Simulation summary

Within r²SCAN with HSE06 band edges, AlBa in contact with a-Al2O3 (remark: a learned potential made the glass; doubtful) is found to have a hole injection barrier of 5.10 eV.
Within r²SCAN with HSE06 band edges, Al3Tl in contact with a-HfO2 (remark: a learned potential made the glass; doubtful) is found to have a hole injection barrier of 4.53 eV.
Within r²SCAN with hybrid band edges, the GaN–a-Sc2O3 interface (remark: a learned potential made the glass) is found to have a valence band offset (barrier for holes) of 1.07 eV. When the interface of GaN with Sc2O3 is measured, the valence band offset is 0.4 eV (GaN's edge is the higher, plasma-enhanced MBE film, XPS).
Within r²SCAN with hybrid band edges, the GaN–a-BaO interface (remark: a learned potential made the glass) is found to have a valence band offset (barrier for holes) of -0.112 eV.
AlTa on amorphous SiO2 was studied in r²SCAN with HSE06 band edges (remark: a learned potential made the glass; doubtful), where its hole injection barrier equals 5.23 eV.
Mg3Be on amorphous HfSiO4 was studied in r²SCAN with HSE06 band edges (remark: a learned potential made the glass; doubtful), where its hole injection barrier equals 5.06 eV.
Within r²SCAN with HSE06 band edges, Pt3Si in contact with a-HfO2 (remark: a learned potential made the glass; doubtful) is found to have a hole injection barrier of 3.04 eV.
Pt3Ti on amorphous ZrO2 was studied in r²SCAN with HSE06 band edges (remark: a learned potential made the glass; doubtful), where its hole injection barrier equals 3.25 eV.
In on amorphous Al2O3 was studied in r²SCAN with HSE06 band edges (remark: a learned potential made the glass; doubtful), where its hole injection barrier equals 4.50 eV.
Re3Hf in contact with a-ZrO2 was studied in r²SCAN with HSE06 band edges (remark: a learned potential made the glass; doubtful), where its hole injection barrier equals 4.04 eV.
Within r²SCAN with HSE06 band edges, MgSc in contact with a-HfSiO4 (remark: a learned potential made the glass; doubtful) is found to have a hole injection barrier of 5.06 eV.
Within r²SCAN with HSE06 band edges, Rh3Hf on amorphous HfO2 (remark: a learned potential made the glass; doubtful) is found to have a hole injection barrier of 3.58 eV.
Sr3Pt in contact with a-HfO2 was studied in r²SCAN with HSE06 band edges (remark: a learned potential made the glass; doubtful), where its hole injection barrier equals 4.66 eV.
the HfN (100)/1L Bi2Te3 contact was studied in r²SCAN+rVV10 with HSE06 band edges (remark: this method failed a lab check: a barrier's change between two contacts, against spectra), where its hole injection barrier equals 1.72 eV.
Within r²SCAN with hybrid band edges, the GaN–a-Al0.5Ti0.5O1.5N0.17 interface (remark: a learned potential made the glass) is found to have a valence band offset (barrier for holes) of 0.647 eV.
the 4H-SiC–a-Si0.6Al0.4O0.72N0.72 interface was studied in r²SCAN with hybrid band edges (remark: a learned potential made the glass), where its valence band offset (barrier for holes) equals 0.904 eV.
Within r²SCAN with HSE06 band edges, AlIr on amorphous ZrO2 (remark: a learned potential made the glass; doubtful) is found to have a hole injection barrier of 3.81 eV.
Within r²SCAN+rVV10 with HSE06 band edges, the In (101)/1L PbI2 contact (remark: this method failed a lab check: a barrier's change between two contacts, against spectra) is found to have a hole injection barrier of 2.84 eV.
Within r²SCAN with HSE06 band edges, Pt3Au on amorphous Al2O3 (remark: a learned potential made the glass; doubtful) is found to have a hole injection barrier of 3.31 eV.
LaPt in contact with a-ZrO2 was studied in r²SCAN with HSE06 band edges (remark: a learned potential made the glass; doubtful), where its hole injection barrier equals 4.42 eV.
Within r²SCAN+rVV10 with HSE06 band edges, the CoSi2 (111)/1L Bi2Se3 contact (remark: this method failed a lab check: a barrier's change between two contacts, against spectra) is found to have a hole injection barrier of 1.31 eV.
Within r²SCAN with HSE06 band edges, HfNi on amorphous HfO2 (remark: a learned potential made the glass; doubtful) is found to have a hole injection barrier of 4.38 eV.
Within r²SCAN with hybrid band edges, the 4H-SiC–a-Ba2La2O5 interface (remark: a learned potential made the glass) is found to have a valence band offset (barrier for holes) of 1.44 eV.
the GaN–a-Si0.6Sr0.4O1.6 interface was studied in r²SCAN with hybrid band edges (remark: a learned potential made the glass), where its valence band offset (barrier for holes) equals 1.91 eV.
Within r²SCAN with hybrid band edges, the 4H-SiC–a-Y0.6Al0.4O1.09N0.27 interface (remark: a learned potential made the glass) is found to have a valence band offset (barrier for holes) of 1.32 eV.
BaMg in contact with a-HfSiO4 was studied in r²SCAN with HSE06 band edges (remark: a learned potential made the glass; doubtful), where its hole injection barrier equals 5.16 eV.
Sr3Ir in contact with a-HfO2 was studied in r²SCAN with HSE06 band edges (remark: a learned potential made the glass; doubtful), where its hole injection barrier equals 4.61 eV.
Within r²SCAN+rVV10 with HSE06 band edges, I41md NbP(001) on Fm-3m PbSe(100) (remark: this method failed a lab check: a barrier's change between two metals on one substrate) is found to have a hole injection barrier of 0.179 eV.
Within r²SCAN with HSE06 band edges, Pt3Si in contact with a-ZrO2 (remark: a learned potential made the glass; doubtful) is found to have a hole injection barrier of 3.10 eV.
the GaN–a-P2Ti2O9 interface was studied in r²SCAN with hybrid band edges (remark: a learned potential made the glass), where its valence band offset (barrier for holes) equals 1.43 eV.
Ba3Al on amorphous HfSiO4 was studied in r²SCAN with HSE06 band edges (remark: a learned potential made the glass; doubtful), where its hole injection barrier equals 5.11 eV.
the 4H-SiC–a-Al0.8Si0.2O0.97N0.42 interface was studied in r²SCAN with hybrid band edges (remark: a learned potential made the glass), where its valence band offset (barrier for holes) equals 1.52 eV.